We ran r²SCAN on BaPt3Cu2 (P6/mmm) and found that its density is 13.04 g/cm3, its E_hull (compound itself excluded from the hull) is -38 meV/atom, its atomization energy per atom is 5.04 eV/atom and its DOS at the Fermi level is 0.40 per eV per atom.
We ran r2SCAN+U on Pb2WO5 (C2/m) and found that its density is 7.98 g/cm3 and its E_hull (compound itself excluded from the hull) is 9 meV/atom.
When NaSr7Sn8F48 (Fm-3m) is calculated with r2SCAN0, the density is 3.16 g/cm3 and the E_hull (compound itself excluded from the hull) is 52 meV/atom.
When Ca5Sb2Te2 (Cmce) is calculated with r²SCAN, the density is 4.09 g/cm3, the E_hull (compound itself excluded from the hull) is 29 meV/atom and the atomization energy per atom is 3.74 eV/atom.